First-principles data

- ZrTi2Nb2N5 [I4mm]: DFT (PBEsol) lowest ω_opt(Γ) (< 0 if imaginary) 98.42 1/cm
- Ta2GaC MAX phase [P63/mmc], Re substituting for Ta, 1 in 16: HSE06 hybrid DFT DOS within ~0.4 eV of E_F 0.296 states/eV per atom